crystal	space group	theory	bulk modulus B [GPa]	lab value
PbSi7	Pm, #6	GFN1-xTB (tight binding)	65	-
alpha-germanium	-	MACE-MPA-0 (machine-learned potential)	73	bulk modulus 77 GPa (experimental reference value)